Computed values

crystal, symmetry, case, functional, remark, top zone-centre optical mode [cm⁻¹]
ScGaO3, P63/mmc, -, GGA-PBEsol, without LO-TO splitting, 672
C16 Zr2Ni, "I4/mcm, #140", -, EAM (force field), without LO-TO splitting, 263
In4As2NP, "Cm, #8", under uniaxial strain of +3% in the [001] direction, MACE-MPA-0 (machine-learned potential), without LO-TO splitting, 425
Y2O2Se, "P-3m1, #164", under uniaxial strain of -2% in the [11-20] direction, GGA-PBEsol, without LO-TO splitting, 456
Cu2AlGaTe4, "I-4, #82", -, HSE, without LO-TO splitting, 309
MnRh, Pm-3m, -, HSE, without LO-TO splitting, 218
Ti2Ir, "I4/mmm, #139", -, r²SCAN, without LO-TO splitting, 365
AlBN2, "Pm, #6", -, r2SCAN+rVV10, without LO-TO splitting, 1420
MgPd2Ga, "P4/mmm, #123", -, SevenNet-0 (machine-learned potential), without LO-TO splitting, 253
Rb2Mg2AsSb, P4mm, -, PET-OMat-S (machine-learned potential), without LO-TO splitting, 263
BaNbAuAs2, "I-4m2, #119", -, GGA-PBEsol, without LO-TO splitting, 239
La2CoCuC, "P4/mmm, #123", -, SevenNet-0 (machine-learned potential), without LO-TO splitting, 842
FeNi3S4, P-43m, -, GGA-PBEsol, without LO-TO splitting, 401
PbB2SiO6, R-3, -, r²SCAN, without LO-TO splitting, 1257
τ-MnAl, -, -0.8% (110) biaxial strain, r²SCAN, without LO-TO splitting, 333
Cd3ZnS3Te, "P3m1, #156", -, GGA-PBEsol, without LO-TO splitting, 315
Mg2Zr2Al, "I4/mmm, #139", -, GGA-PBEsol, without LO-TO splitting, 315
NaTaOCl4, C2, -, LDA, without LO-TO splitting, 547
InBN2, "P-4m2, #115", +1.5% (110) biaxial strain, GGA-PBEsol, without LO-TO splitting, 870
MgCu2Ga, P4/mmm, +3.6% shear strain between [100] and [001], HISS, without LO-TO splitting, 302
Sc2ZrZn3, "P4/mmm, #123", -, GGA-PBEsol, without LO-TO splitting, 214
In2ZnZrN4, "Pm, #6", -, GGA-PBEsol, without LO-TO splitting, 654
InGaP2O8, C2, -, LDA, without LO-TO splitting, 1145
ordered GaAs0.8Sb0.2, "R3m, #160", pressurized to 3 GPa, r²SCAN, without LO-TO splitting, 286
NiGe2, Pnnm, -, r²SCAN, without LO-TO splitting, 272
YNi4Sn, "Cmmm, #65", -, r²SCAN, without LO-TO splitting, 310
LaCuSnS3, "P2_1/m, #11", "ε_biax = +2% in the (001) plane, all other strains zero", GGA-PBEsol, without LO-TO splitting, 278
Pb3CdSn2Te6, "Amm2, #38", -, r²SCAN, without LO-TO splitting, 115
Mg2Cd3Te5, I-4m2, -, GGA-PBEsol, without LO-TO splitting, 276
AlIn3P3Sb, Pm, -2.4% uniaxial strain along [100], PET-MAD-S 1.6 (machine-learned potential), without LO-TO splitting, 416
ordered Ga0.8Al0.2P, "I-4m2, #119", -, PET-OMAD-S (machine-learned potential), without LO-TO splitting, 449
Ga3AlPAs3, R3m, -, GFN1-xTB (tight binding), without LO-TO splitting, 341